Formula & Symmetry & System & Method & Remark & Substitution energy E$_{sub}$ [eV] \\
\hline
chalcopyrite CuAlS$_2$ & - & selenium-for-copper substitution, 1 in 8 & r2SCAN+SOC & doubtful: it includes the strain energy of another functional's geometry & 3.01 \\
LaRuSi$_2$ & P2$_1$/m, monoclinic & yttrium-for-lanthanum substitution, 1 in 8 & rev-vdW-DF2 & doubtful: it includes the strain energy of another functional's geometry & -0.02 \\